crystal & symmetry & method & result \\
\hline
orthorhombic BaPd$_5$In$_2$ & Immm & DFT-r2SCAN & interband ε2 (3 eV) 9.5; interband ε2 (5 eV) 4.1 \\
La4N2Se3 & C2/m & DFT-HSE06 & computed band gap 1.92 eV \\
orthorhombic ZrTiRu & Imma & DFT-r2SCAN & plasma frequency 3.00 eV; rms Fermi velocity 2.40 ×10⁵ m/s; resistivity times mean free path 14.7 ×10⁻¹⁶ Ω m²; lowest plasma frequency 2.67 eV; highest plasma frequency 3.18 eV; resistivity times mean free path along best axis 13.8 ×10⁻¹⁶ Ω m² \\
orthorhombic Pd$_2$Pt$_3$Zn & Fddd & DFT-r2SCAN & unscreened plasma energy of free electrons 4.01 eV; least unscreened plasma energy over polarisations 3.53 eV; plasmonic quality −ε1/ε2 at 633 nm 0.78; sunlight absorbed by an opaque piece 26 %; daylight through a 10 nm film 22 %; width of hyperbolic range 0.00 eV \\
PdGeO4 & C2/m & r2SCAN+rVV10 shifted to the HSE06 gap & refractive index at 589 nm (nearly perpendicular to the bc plane) 2.16; refractive index at 589 nm (along b) 2.64; refractive index at 589 nm (at 3° from c) 2.77 \\
CsAmCl3 & P4/mbm & r2SCAN+rVV10 & energy of formation -2.47 eV/atom \\
hexagonal HfTi$_3$ & P6$_3$/mmc & DFT-r2SCAN & computed band gap with spin-orbit coupling 0.00 eV \\
orthorhombic Sr$_6$CuZn$_5$ & Cmmm & DFT-r2SCAN & shear modulus 17.7 GPa; Young's modulus 44.0 GPa; Poisson ratio 0.25; density 4.40 g/cm³; hydrostatic bulk modulus 28.8 GPa; universal anisotropy index 0.07 \\